formula  symmetry  case  theory  result  measured
PtPdCo2Ge4  Pm  -  r2SCAN  mean atomic volume 14.6 Å^3/atom  -
Co2FeAl  Cmmm  Cmmm order with 50% unlike pairs  PBEsol  magnetic moment per atom 1.25 Bohr magnetons per atom  Co2FeAl (Heusler, Fm-3m): saturation moment per atom = 1.3 μB